Simulation summary

When Fe3GaCd2 (P4/mmm) is calculated with MACE-MPA-0 (machine-learned potential), the heat of formation is 0.22 eV per atom.
When orthorhombic RuIr₃O₈ (Immm) (+3% [100] uniaxial strain, lateral dimensions fixed) is calculated with HSE06, the near-Fermi-level density of states (DOS, window half-width ≈ 0.4 eV) is 0.347 states/eV per atom, the E(ε) − E(0) is 19.18 meV per atom and the applied uniaxial stress (σ > 0 for tension) is 19.36 GPa.
We ran PBEsol on monoclinic Zn₃AsCl₂Br (Pm) and found that its heat of formation is -0.73 eV per atom.
When AsAlNSb (P3m1) is calculated with r²SCAN, the median optical transition energy is 2.212 eV.
When LaPt12B6 (R-3m) (on the lattice of LaCo12B6) is calculated with PBEsol, the near-Fermi-level density of states (DOS, window half-width ≈ 0.4 eV) is 0.354 states/eV per atom.
When trigonal Zr₂₇O₄₉ (P3m1) (-0.8% biaxial strain parallel to (112̄0)) is calculated with r²SCAN, the cell volume per atom is 11.5 Å³/atom.
When monoclinic Pt₄Co₃Fe₂ (C2/m) is calculated with PBEsol, the heat of formation is -0.11 eV per atom.
When monoclinic Bi₃AuO₆ (P2/m) is calculated with HSE06, the computed smallest direct gap is 2.414 eV.
We ran HSE06 on orthorhombic Mg₂C₃ (Pnnm) and found that its computed energy band gap is 2.45 eV.
When monoclinic Al₅Rh₂Mo (Cm) is calculated with r²SCAN, the mass density is 6.265 g/cm3, the average nearest-neighbor distance is 2.542 Å, the lattice constant a is 18.08 Å, the length of lattice vector b is 2.923 Å, the c-axis lattice parameter is 4.387 Å and the lattice parameter β (conventional cell) is 93.42 °.
When POF (P21) (+3.6% uniaxial strain along [001]) is calculated with PET-MAD-S 1.6+D3(BJ) (machine-learned potential), the E(ε) − E(0) is 0.831 meV per atom and the applied uniaxial stress (σ > 0 for tension) is 0.465 GPa.
We ran PBEsol on hexagonal InAgEr (P6̄2m) and found that its mass density is 9.354 g/cm3, its average nearest-neighbor distance is 2.936 Å, its lattice constant a is 7.265 Å, its c-axis lattice parameter is 4.544 Å and its average distance from the In site to its 9 nearest neighbors is 3.005 Å.